Calculated properties

[r²SCAN] InGaZnO4 (amorphous, low density, 4.75 g/cm³), O atom (bonded to 1 In, 1 Ga and 1 Zn at 1.84 to 2.00 Å), quenched sample no. 7, free of defects (remark: such values missed their lab check; a learned potential made the glass): quadrupole coupling C_Q of ¹⁷O = 5.07 MHz, field-gradient asymmetry η = 0.67